Calculated properties

gas-phase reaction Pd(thd)2 → Pd(thd) + thd, thd: 2,2,6,6-tetramethyl-3,5-heptanedionato | PBE0-D3(BJ) | Pd-O bond length to the leaving ligand in the reactant 1.972 Å | total Wiberg-Mayer bond index to the leaving ligand 0.80 | Bader charge of the leaving ligand in the reactant -0.50 e | unrelaxed electronic dissociation energy 425 kJ mol⁻¹